S diffusion in bulk fcc Ag was studied in RPBE (remark: the same calculation in r2SCAN missed its lab check), where its migration barrier of the S_Ag–V_Ag complex equals 0.44 eV and its migration barrier of the S interstitial or interstitialcy equals 0.37 eV.